compound & symmetry & case & theory & remark & result \\
\hline
ZrN & No. 225 & free-standing 1.03 nm diameter [100] nanowire, wire stoichiometry Zr$_{16}$N$_{16}$, 32 atoms in the 1D unit cell, temperature 300 K, axial current flow & RPBE on rescaled r2SCAN geometries & not checked against measurements & ballistic conductance 10.2 G₀; ballistic conductance per cross-sectional area 0.928 ×10¹⁵ S/m²; ratio to the bulk's ballistic conductance per area 0.901; ratio to the bulk's conductivity (at the same constant relaxation time) 0.555 \\
Ta$_2$N & No. 164 & free-standing 0.44 nm diameter [10-10] nanowire, wire stoichiometry Ta$_4$N$_2$, 6 atoms in the 1D unit cell, temperature 300 K, axial current flow & RPBE on rescaled r2SCAN geometries & not checked against measurements; functionals differ widely on its moments; very sensitive to the Fermi level; another spin state competes & ballistic conductance 1.04 G₀; ballistic conductance per cross-sectional area 0.525 ×10¹⁵ S/m²; ratio to the bulk's ballistic conductance per area 0.769; ratio to the bulk's conductivity (at the same constant relaxation time) 0.444; share of the ballistic conductance in the majority spin channel 8 % \\
Al$_3$Hf & No. 139 & free-standing 1.28 nm diameter [110] nanowire, D0_22, 42-atom repeat unit (Al$_{31}$Hf$_{11}$), T = 300 K, axial transport & RPBE on rescaled r2SCAN geometries & not checked against measurements & ballistic conductance 6.30 G₀; ballistic conductance per cross-sectional area 0.369 ×10¹⁵ S/m²; ratio to the bulk's ballistic conductance per area 0.813; ratio to the bulk's conductivity (at the same constant relaxation time) 0.335 \\
Al$_3$Ir & No. 194 & free-standing 0.6 nm diameter [2-1-10] nanowire, wire stoichiometry Al$_6$Ir$_2$, 8 atoms in the 1D unit cell, temperature 300 K, axial current flow & PBEsol + non-self-consistent spin-orbit coupling on rescaled r2SCAN geometries & not checked against measurements & ballistic conductance (Fermi level shifted by -0.2 eV) 2.79 G₀; ballistic conductance (Fermi level shifted by -0.1 eV) 2.99 G₀; ballistic conductance (Fermi level shifted by +0.1 eV) 2.95 G₀; ballistic conductance (Fermi level shifted by +0.2 eV) 2.63 G₀ \\